Relaxed structures from a DFT study of Be on Ga's site next to F on O's site in Ga2O3 (C2/m); at a 4-fold site of Ga and a 3-fold site of O

They can include metastable forms, forms that only their symmetry keeps from distorting, and reference structures, such as a clean host or a free molecule. Many lattices were held, and may come from another functional. Learned potentials proposed many of the starting structures, and made any amorphous part.

A supercell with the defect (1 Be, 1 F, 31 Ga and 47 O atoms), relaxed in r2SCAN:
80
Lattice="-7.5171 -1.5199 5.6388 -6.1283 7.5996 -0.0022 -4.7395 -7.5996 -5.6432" pbc="T T T"
O -8.842 -3.041 -5.294
Ga -6.944 -6.081 -4.599
Ga -6.949 -3.049 -4.602
O -5.033 -6.072 -4.265
O -11.164 -1.513 -4.264
Ga -4.041 -4.548 -3.981
Ga -10.164 -3.03 -3.974
Ga -10.17 0.006 -3.979
O -7.291 -1.494 -3.454
O -7.304 -7.597 -3.425
O -7.306 -4.553 -3.434
O -9.68 -6.091 -2.181
O -9.688 -3.031 -2.201
O -3.59 -1.49 -2.202
O -9.677 0.005 -2.214
O -9.684 3.062 -2.216
Ga -6.794 -4.512 -1.67
Ga -12.944 -3.048 -1.69
Ga -6.819 -1.393 -1.671
Ga -12.929 0.025 -1.66
Ga -6.822 4.433 -1.666
O -11.962 -4.578 -1.378
O -5.84 -2.962 -1.391
O -11.959 -1.518 -1.37
O -5.896 0.167 -1.361
O -11.936 1.551 -1.374
O -5.896 2.873 -1.359
Be -6.689 1.52 -1.22
Ga -10.053 -4.553 -1.054
Ga -9.977 1.532 -1.062
Ga -10.071 -7.613 -1.041
Ga -3.929 -3.021 -1.049
Ga -10.04 -1.508 -1.043
Ga -3.978 0.025 -1.046
O -8.151 -4.546 -0.37
O -14.294 -3.056 -0.386
O -8.155 -1.509 -0.356
O -8.065 1.523 -0.374
O -8.166 4.555 -0.362
O -14.275 -0.001 -0.33
O -2.047 -0.009 -0.345
O -10.21 0.011 0.347
O -10.211 3.031 0.337
O -10.202 -6.098 0.368
O -10.216 -3.045 0.355
O -16.337 -1.509 0.363
O -4.104 -1.511 0.352
O -4.09 1.52 0.372
Ga -14.433 -1.568 0.968
Ga -8.312 0.012 1.027
Ga -14.432 1.563 0.978
Ga -8.311 3.027 1.016
Ga -8.336 6.084 1.033
Ga -8.323 -3.034 1.05
O -12.552 -4.551 1.36
O -6.412 -3.055 1.371
O -12.558 -1.508 1.379
O -6.409 -0.004 1.406
O -12.56 1.503 1.384
O -6.408 3.042 1.405
Ga -11.541 3.022 1.647
Ga -11.556 -3.033 1.659
Ga -5.423 -1.532 1.673
Ga -11.537 -0.001 1.675
Ga -5.415 1.518 1.69
O -8.68 -4.589 2.194
O -8.684 -1.524 2.197
F -14.804 -0.004 2.2
O -8.692 1.522 2.196
O -8.696 4.554 2.188
O -11.027 -0.005 3.435
O -11.116 3.004 3.433
O -11.087 6.062 3.45
Ga -8.236 -1.568 3.979
Ga -8.236 1.497 3.975
O -7.239 -0.03 4.271
O -13.376 4.492 4.255
Ga -11.493 1.487 4.587
Ga -11.468 4.529 4.579
O -9.566 1.519 5.289

A supercell with the defect (1 Be, 1 F, 31 Ga and 47 O atoms), relaxed in HSE06:
80
Lattice="-7.5171 -1.5199 5.6388 -6.1283 7.5996 -0.0022 -4.7395 -7.5996 -5.6432" pbc="T T T"
O -8.838 -3.04 -5.285
Ga -6.939 -6.08 -4.599
Ga -6.945 -3.051 -4.6
O -5.025 -6.072 -4.269
O -11.155 -1.512 -4.27
Ga -4.043 -4.55 -3.983
Ga -10.168 -3.03 -3.977
Ga -10.172 0.006 -3.98
O -7.266 -1.493 -3.453
O -7.279 -7.596 -3.425
O -7.282 -4.552 -3.433
O -9.705 -6.091 -2.184
O -9.712 -3.03 -2.203
O -3.616 -1.489 -2.204
O -9.701 0.008 -2.213
O -9.71 3.063 -2.216
Ga -6.789 -4.512 -1.67
Ga -12.937 -3.046 -1.689
Ga -6.817 -1.393 -1.668
Ga -12.922 0.025 -1.661
Ga -6.82 4.432 -1.665
O -11.968 -4.576 -1.373
O -5.846 -2.963 -1.384
O -11.963 -1.518 -1.368
O -5.9 0.164 -1.351
O -11.943 1.551 -1.37
O -5.9 2.876 -1.347
Be -6.688 1.52 -1.208
Ga -10.057 -4.552 -1.057
Ga -9.98 1.533 -1.062
Ga -10.073 -7.614 -1.044
Ga -3.933 -3.02 -1.049
Ga -10.043 -1.507 -1.043
Ga -3.98 0.026 -1.049
O -8.153 -4.547 -0.381
O -14.295 -3.054 -0.396
O -8.158 -1.506 -0.363
O -2.047 -0.009 -0.355
O -8.069 1.525 -0.372
O -8.169 4.553 -0.371
O -14.276 -0.002 -0.344
O -10.21 3.03 0.349
O -10.2 -6.097 0.376
O -10.214 -3.045 0.366
O -16.333 -1.51 0.37
O -4.1 -1.511 0.362
O -10.209 0.011 0.358
O -4.087 1.519 0.38
Ga -14.429 -1.573 0.962
Ga -8.311 0.013 1.033
Ga -14.428 1.566 0.97
Ga -8.308 3.027 1.021
Ga -8.331 6.085 1.033
Ga -8.321 -3.034 1.054
O -12.546 -4.553 1.358
O -6.408 -3.055 1.367
O -12.553 -1.509 1.371
O -6.404 -0.004 1.402
O -12.556 1.503 1.375
O -6.402 3.042 1.401
Ga -11.55 3.022 1.645
Ga -11.562 -3.034 1.657
Ga -5.429 -1.532 1.668
Ga -11.546 -0.002 1.672
Ga -5.42 1.518 1.686
O -8.656 -4.591 2.194
O -8.662 -1.525 2.201
F -14.787 -0.004 2.188
O -8.668 1.521 2.202
O -8.67 4.556 2.189
O -11.052 -0.004 3.431
O -11.14 3.002 3.43
O -11.113 6.059 3.447
Ga -8.229 -1.568 3.982
Ga -8.23 1.498 3.979
O -7.243 -0.03 4.276
O -13.381 4.491 4.259
Ga -11.496 1.485 4.586
Ga -11.472 4.526 4.575
O -9.566 1.519 5.281

A supercell with the defect (1 Be, 1 F, 31 Ga and 47 O atoms), relaxed in PBEsol:
80
Lattice="-7.5171 -1.5199 5.6388 -6.1283 7.5996 -0.0022 -4.7395 -7.5996 -5.6432" pbc="T T T"
O -8.842 -3.04 -5.295
Ga -6.944 -6.081 -4.597
Ga -6.948 -3.05 -4.6
O -5.032 -6.073 -4.266
O -11.162 -1.514 -4.265
Ga -4.044 -4.55 -3.98
Ga -10.164 -3.03 -3.973
Ga -10.173 0.004 -3.978
O -7.294 -1.494 -3.452
O -7.31 -7.597 -3.423
O -7.311 -4.553 -3.434
O -9.676 -6.091 -2.181
O -9.684 -3.031 -2.201
O -3.582 -1.491 -2.202
O -9.675 0.004 -2.214
O -9.682 3.061 -2.217
Ga -6.793 -4.514 -1.672
Ga -12.943 -3.049 -1.694
Ga -6.816 -1.397 -1.67
Ga -12.93 0.024 -1.659
Ga -6.817 4.437 -1.665
O -11.965 -4.579 -1.378
O -5.841 -2.965 -1.391
O -11.963 -1.52 -1.37
O -5.896 0.162 -1.366
O -11.94 1.549 -1.373
O -5.895 2.878 -1.363
Be -6.701 1.52 -1.259
Ga -10.055 -4.553 -1.057
Ga -3.929 -3.022 -1.052
Ga -3.981 0.024 -1.051
Ga -9.98 1.531 -1.065
Ga -10.074 -7.611 -1.041
Ga -10.043 -1.509 -1.045
O -8.15 -4.546 -0.37
O -14.292 -3.055 -0.385
O -8.154 -1.509 -0.356
O -8.068 1.524 -0.379
O -8.164 4.554 -0.363
O -14.273 -0.001 -0.32
O -2.047 -0.009 -0.344
O -10.211 0.01 0.346
O -10.213 3.032 0.336
O -10.2 -6.101 0.372
O -10.216 -3.046 0.355
O -16.334 -1.506 0.367
O -4.104 -1.511 0.351
O -4.09 1.52 0.371
Ga -14.428 -1.57 0.973
Ga -8.31 0.014 1.026
Ga -14.427 1.565 0.982
Ga -8.308 3.025 1.014
Ga -8.336 6.084 1.035
Ga -8.321 -3.033 1.054
O -12.55 -4.552 1.36
O -6.409 -3.053 1.373
O -12.553 -1.508 1.381
O -6.408 -0.004 1.406
O -12.555 1.504 1.386
O -6.406 3.042 1.405
Ga -11.541 3.024 1.648
Ga -11.556 -3.034 1.661
Ga -5.422 -1.53 1.675
Ga -11.535 -0.001 1.677
Ga -5.417 1.517 1.688
O -8.683 -4.588 2.196
O -8.69 -1.523 2.196
F -14.792 -0.003 2.236
O -8.697 1.521 2.194
O -8.701 4.553 2.186
O -11.019 -0.004 3.435
O -11.108 3.006 3.433
O -11.08 6.065 3.451
Ga -8.237 -1.566 3.977
Ga -8.238 1.498 3.972
O -7.242 -0.029 4.271
O -13.375 4.497 4.255
Ga -11.496 1.488 4.584
Ga -11.467 4.531 4.576
O -9.566 1.519 5.288

A supercell with the defect (1 Be, 1 F, 31 Ga and 47 O atoms), relaxed in RPBE:
80
Lattice="-7.5171 -1.5199 5.6388 -6.1283 7.5996 -0.0022 -4.7395 -7.5996 -5.6432" pbc="T T T"
O -8.855 -3.041 -5.308
Ga -6.958 -6.084 -4.588
Ga -6.959 -3.053 -4.595
O -5.046 -6.074 -4.253
O -11.175 -1.518 -4.251
Ga -4.047 -4.549 -3.981
Ga -10.158 -3.031 -3.97
Ga -10.177 0.002 -3.977
O -7.362 -7.6 -3.407
O -7.361 -4.553 -3.426
O -7.345 -1.499 -3.444
O -9.627 -6.095 -2.185
O -9.636 -3.034 -2.208
O -3.529 -1.49 -2.208
O -9.627 -0.003 -2.227
O -9.634 3.063 -2.232
Ga -6.797 -4.514 -1.673
Ga -12.951 -3.055 -1.699
Ga -6.817 -1.394 -1.672
Ga -6.815 4.439 -1.665
Ga -12.941 0.024 -1.649
O -11.958 -4.585 -1.389
O -5.831 -2.964 -1.406
O -11.961 -1.523 -1.379
O -5.89 0.169 -1.392
O -11.931 1.547 -1.384
Be -6.723 1.521 -1.366
O -5.89 2.874 -1.387
Ga -10.044 -4.556 -1.063
Ga -3.918 -3.023 -1.063
Ga -10.037 -1.512 -1.055
Ga -3.98 0.025 -1.058
Ga -9.961 1.528 -1.084
Ga -10.068 -7.609 -1.041
O -8.138 -4.546 -0.355
O -14.282 -3.055 -0.371
O -8.05 1.522 -0.406
O -8.151 4.559 -0.353
O -8.142 -1.514 -0.347
O -14.263 0.001 -0.277
O -2.041 -0.009 -0.329
O -10.225 -3.048 0.342
O -4.116 -1.51 0.339
O -10.219 0.01 0.328
O -10.218 3.031 0.315
O -10.203 -6.107 0.372
O -16.338 -1.5 0.368
O -4.1 1.52 0.361
Ga -14.434 -1.574 0.996
Ga -8.31 0.017 1.015
Ga -14.431 1.571 1.008
Ga -8.309 3.022 1.003
Ga -8.35 6.083 1.048
Ga -8.326 -3.03 1.062
O -12.56 -4.549 1.37
O -6.411 -3.054 1.389
O -12.558 -1.507 1.401
O -6.414 -0.008 1.421
O -12.556 1.507 1.406
O -6.413 3.042 1.419
Ga -11.522 3.026 1.65
Ga -11.546 -3.035 1.664
Ga -5.412 -1.53 1.684
Ga -11.52 0 1.68
Ga -5.414 1.516 1.688
O -8.731 -4.58 2.207
O -8.736 -1.518 2.198
O -8.739 1.522 2.184
O -8.754 4.545 2.189
F -14.811 0 2.349
O -10.968 -0.004 3.431
O -11.053 3.009 3.428
O -11.025 6.07 3.453
Ga -8.25 -1.565 3.973
Ga -8.251 1.495 3.96
O -13.364 4.503 4.246
O -7.238 -0.029 4.262
Ga -11.494 1.489 4.576
Ga -11.454 4.534 4.571
O -9.559 1.52 5.298
